Simulation summary

Task: estimate the r2SCAN+rVV10 result for the etch step I(g) → I (on its neighbour Si), with the surface's Si-Si (the named bond) parted, and Si-H formed (the first reaction of I• near the Si-Si dimer bond of (*Si)2(*SiH)SiI) on Si(100) 2×1 with both atoms of every dimer bearing one H (surface unit cell of 1.18 nm²).
Answer: bond length of the newly formed Si–I bond in the product state 2.47 Å